Simulation summary

MACE-MPA-0 (machine-learned potential) run on orthorhombic Pd₃S (space group Cmcm), biaxially strained by -1% in the (010) plane finished: strain energy = 1.380 meV atom⁻¹, mean biaxial stress (tension positive) = -1.407 GPa
DFT-r2SCAN run on CuAl2-type FeGe₂ (remark: doubtful) finished: orbital magnetic moment of the most magnetic element = 0.027 μ_B
rVV10+SOC run on RuF2Cl2 (space group Cmmm) (remark: not the ground state) finished: total magnetic moment per atom = 0.40 Bohr magnetons per atom
HSE06+D3 run on monoclinic C₆FI₂N₃O₆ (space group C2), under uniaxial strain of +2% in the [001] direction, other dimensions fixed finished: average distance from each atom to its closest neighbor = 1.372 angstrom, shortest F nearest-neighbour distance = 1.316 angstrom, longest F bond length in the first coordination shell = 1.316 angstrom